Computed values

r²SCAN run on trigonal GaAl2B3N6 (space group P3m1), [11-20]–[1-100] shear strain: +1.5% finished: static dielectric constant ε_0 = 10.3
PBE+D3(BJ) run on monoclinic NbSe2Br2 (space group C2/m), +1.2% biaxial strain parallel to (001) (remark: doubtful) finished: static dielectric constant ε_0 = 8.5
GGA-PBEsol run on anatase TiO2 (space group I41/amd), +3% biaxial strain in the (001) plane (remark: doubtful) finished: static dielectric constant ε_0 = 173.8; vs expt.: unstrained TiO2 (anatase, I41/amd): static permittivity 31
GGA-PBEsol run on trigonal Mg2AsCl (space group P3m1) (remark: doubtful) finished: static dielectric constant ε_0 = 14.7